The (10-10) surface of NiAs-type MnSb in P63/mmc (10.6 Å film) was studied in DFT-PBE, where its avg. NN distance r$_{NN}$ equals 2.718 angstrom, its slab thickness between the outermost nuclei equals 9.440 angstrom and its minimum nearest-neighbour distance equals 2.698 angstrom. Within DFT-r2SCAN, the (10-11) surface of Ca2N in R-3m (9.1 Å film) is found to have an avg. NN distance r$_{NN}$ of 2.356 angstrom, a slab thickness between the outermost nuclei of 7.418 angstrom and a minimum nearest-neighbour distance of 2.311 angstrom. a (1 0 0)-oriented orthorhombic AlB$_{2}$N$_{2}$P surface in #44 (d$_{slab}$ = 3.8 Å) was studied in DFT-PBEsol, where its avg. NN distance r$_{NN}$ equals 1.528 angstrom, its slab thickness between the outermost nuclei equals 3.650 angstrom and its minimum nearest-neighbour distance equals 1.316 angstrom. a (10-10)-oriented wurtzite indium(III) antimonide surface (d$_{slab}$ = 8.1 Å) was studied in DFT-PBE, where its avg. NN distance r$_{NN}$ equals 2.835 angstrom, its slab thickness between the outermost nuclei equals 6.091 angstrom and its minimum nearest-neighbour distance equals 2.798 angstrom. Within DFT-r2SCAN, a (1 0 0)-oriented tetragonal BiKMg surface in #129 (d$_{slab}$ = 12.2 Å) is found to have an avg. NN distance r$_{NN}$ of 3.142 angstrom, a slab thickness between the outermost nuclei of 9.950 angstrom and a minimum nearest-neighbour distance of 2.819 angstrom. a (11-20)-oriented rhombohedral elemental bismuth surface (d$_{slab}$ = 9.2 Å) was studied in DFT-PBE, where its avg. NN distance r$_{NN}$ equals 3.058 angstrom, its slab thickness between the outermost nuclei equals 6.702 angstrom and its minimum nearest-neighbour distance equals 3.054 angstrom. Within DFT (LDA), a (1 0 0)-oriented monoclinic ordered W$_{0.5}$Mo$_{0.5}$Si$_{2}$ surface in #12 (d$_{slab}$ = 3.9 Å) is found to have an avg. NN distance r$_{NN}$ of 2.475 angstrom, a slab thickness between the outermost nuclei of 2.434 angstrom and a minimum nearest-neighbour distance of 2.434 angstrom. a (0 0 1)-oriented tetragonal CaF$_{4}$Zn surface in #88 (d$_{slab}$ = 8.2 Å) was studied in DFT-r2SCAN, where its avg. NN distance r$_{NN}$ equals 1.978 angstrom, its slab thickness between the outermost nuclei equals 7.375 angstrom and its minimum nearest-neighbour distance equals 1.898 angstrom. Within DFT-PBE, a (1 1 1)-oriented cubic argentous oxide surface (d$_{slab}$ = 5.6 Å) is found to have an avg. NN distance r$_{NN}$ of 2.081 angstrom, a slab thickness between the outermost nuclei of 4.288 angstrom and a minimum nearest-neighbour distance of 2.049 angstrom. Within DFT-PBE, the (11-20) surface of GaAl3Sb4 in R3m (8.8 Å film) is found to have an avg. NN distance r$_{NN}$ of 2.683 angstrom, a slab thickness between the outermost nuclei of 7.215 angstrom and a minimum nearest-neighbour distance of 2.668 angstrom. The (11-20) surface of Li2IrReO6 in R-3 (5.1 Å film) was studied in DFT-PBE, where its avg. NN distance r$_{NN}$ equals 1.869 angstrom, its slab thickness between the outermost nuclei equals 4.996 angstrom and its minimum nearest-neighbour distance equals 1.757 angstrom. The (1 1 1) surface of vacancy-ordered double perovskite cesium hexachlorostannate(IV) (d$_{slab}$ = 6.0 Å) was studied in DFT-r2SCAN, where its avg. NN distance r$_{NN}$ equals 2.711 angstrom, its slab thickness between the outermost nuclei equals 2.820 angstrom and its minimum nearest-neighbour distance equals 2.457 angstrom. Within DFT-PBEsol, the (010) surface of NbWGe2Si2 in Cm (6.6 Å film) is found to have an avg. NN distance r$_{NN}$ of 2.564 angstrom, a slab thickness between the outermost nuclei of 5.047 angstrom and a minimum nearest-neighbour distance of 2.512 angstrom. The (11-20) surface of Al2PSb in R3m (8.3 Å film) was studied in DFT-PBE, where its avg. NN distance r$_{NN}$ equals 2.441 angstrom, its slab thickness between the outermost nuclei equals 7.337 angstrom and its minimum nearest-neighbour distance equals 2.346 angstrom. A two-dimensional crystal of monoclinic antimony(III) phosphate (SbPO$_{4}$) in #11 (1L) was studied in r2SCAN+D3(BJ), where its avg. NN distance r$_{NN}$ equals 1.608 angstrom, its vertical height h between the lowest and highest atoms equals 3.151 angstrom, its a-axis lattice constant equals 4.783 angstrom and its length of lattice vector b equals 6.692 angstrom. Within DFT-PBE, the (001) surface of rutile WO2 in P42/mnm (6.8 Å film) is found to have an avg. NN distance r$_{NN}$ of 1.942 angstrom, a slab thickness between the outermost nuclei of 5.232 angstrom and a minimum nearest-neighbour distance of 1.911 angstrom. Within DFT-r2SCAN, a (1 0 0)-oriented monoclinic Cu$_{6}$Ni surface in #12 (d$_{slab}$ = 8.3 Å) is found to have an avg. NN distance r$_{NN}$ of 2.457 angstrom, a slab thickness between the outermost nuclei of 7.450 angstrom and a minimum nearest-neighbour distance of 2.421 angstrom. a (1 0 0)-oriented orthorhombic Au$_{3}$K$_{2}$ surface in #71 (d$_{slab}$ = 4.8 Å) was studied in DFT-PBEsol, where its avg. NN distance r$_{NN}$ equals 2.993 angstrom, its slab thickness between the outermost nuclei equals 3.437 angstrom and its minimum nearest-neighbour distance equals 2.687 angstrom. The (1 1 1) surface of cubic cerium hexaboride (CeB$_{6}$) in #221 (d$_{slab}$ = 7.1 Å) was studied in DFT-PBEsol, where its avg. NN distance r$_{NN}$ equals 1.798 angstrom, its slab thickness between the outermost nuclei equals 5.496 angstrom and its minimum nearest-neighbour distance equals 1.613 angstrom. Within DFT-PBE, a (0001)-oriented hexagonal CdIn$_{3}$ surface in #194 (d$_{slab}$ = 13.5 Å) is found to have an avg. NN distance r$_{NN}$ of 3.299 angstrom, a slab thickness between the outermost nuclei of 10.79 angstrom and a minimum nearest-neighbour distance of 3.283 angstrom. Within DFT-PBE, the (110) surface of NbMnN in I41md (7.4 Å film) is found to have an avg. NN distance r$_{NN}$ of 1.951 angstrom, a slab thickness between the outermost nuclei of 6.124 angstrom and a minimum nearest-neighbour distance of 1.831 angstrom. Within DFT-PBEsol, a (0001) thin film of NiPt$_{2}$ (film thickness ~13 Å, {111}-oriented with respect to the parent cubic axes, Rh in place of the outermost Pt) is found to have an avg. NN distance r$_{NN}$ of 2.536 angstrom, a vertical height h between the lowest and highest atoms of 10.44 angstrom and a substituent–host NN distance in the slab of 2.504 angstrom. a (1 1 0)-oriented MoSi2-type CuZr$_{2}$ surface (d$_{slab}$ = 9.0 Å) was studied in DFT-PBEsol, where its avg. NN distance r$_{NN}$ equals 2.743 angstrom, its slab thickness between the outermost nuclei equals 6.625 angstrom and its minimum nearest-neighbour distance equals 2.715 angstrom. Within DFT-PBE, a (0001)-oriented hexagonal CrN$_{3}$Sr$_{3}$ surface in #176 (d$_{slab}$ = 5.3 Å) (remark: doubtful) is found to have an avg. NN distance r$_{NN}$ of 2.089 angstrom, a slab thickness between the outermost nuclei of 2.591 angstrom and a minimum nearest-neighbour distance of 1.729 angstrom. The (100) surface of HfTiSi2 in Pmn21 (3.7 Å film) was studied in DFT-PBE, where its avg. NN distance r$_{NN}$ equals 2.530 angstrom, its slab thickness between the outermost nuclei equals 2.156 angstrom and its minimum nearest-neighbour distance equals 2.431 angstrom. Within DFT-PBE, a (1 0 0)-oriented orthorhombic ordered PtGe$_{0.5}$Si$_{0.5}$ surface in #51 (d$_{slab}$ = 9.9 Å) is found to have an avg. NN distance r$_{NN}$ of 2.474 angstrom, a slab thickness between the outermost nuclei of 7.738 angstrom and a minimum nearest-neighbour distance of 2.429 angstrom. Within DFT-PBEsol, a (0001)-oriented rhombohedral vanadium trioxide surface (d$_{slab}$ = 4.7 Å) is found to have an avg. NN distance r$_{NN}$ of 1.816 angstrom, a slab thickness between the outermost nuclei of 3.639 angstrom and a minimum nearest-neighbour distance of 1.782 angstrom. Within DFT-PBEsol, the (11-20) surface of AgCrS2 in R3m (6.9 Å film) is found to have an avg. NN distance r$_{NN}$ of 2.309 angstrom, a slab thickness between the outermost nuclei of 5.431 angstrom and a minimum nearest-neighbour distance of 2.243 angstrom. Within DFT-PBEsol, a (0001)-oriented rhombohedral Bi$_{3}$Pt$_{2}$Sb surface in #148 (d$_{slab}$ = 7.9 Å) is found to have an avg. NN distance r$_{NN}$ of 2.815 angstrom, a slab thickness between the outermost nuclei of 6.230 angstrom and a minimum nearest-neighbour distance of 2.789 angstrom. Within rev-vdW-DF2, a two-dimensional crystal of tetragonal BiMoN$_{3}$ in #99 (2 monolayers) is found to have an avg. NN distance r$_{NN}$ of 1.970 angstrom, a vertical height h between the lowest and highest atoms of 8.564 angstrom and an average spacing between adjacent layers of 4.970 angstrom. Within DFT-PBEsol, a two-dimensional crystal of S$_{4}$SeSn$_{2}$Te$_{3}$Zr$_{2}$ is found to have an avg. NN distance r$_{NN}$ of 2.639 angstrom, a vertical height h between the lowest and highest atoms of 3.329 angstrom, an a-axis lattice constant of 7.459 angstrom, a length of lattice vector b of 13.51 angstrom, a mean Se–neighbor distance (3 nearest neighbors) of 2.731 angstrom and a mean Te–neighbor distance (3 nearest neighbors) of 2.946 angstrom. a (0001)-oriented hexagonal trisodium antimonide surface in #194 (d$_{slab}$ = 4.7 Å) was studied in DFT-PBEsol, where its avg. NN distance r$_{NN}$ equals 3.042 angstrom, its slab thickness between the outermost nuclei equals 3.018 angstrom and its minimum nearest-neighbour distance equals 3.018 angstrom.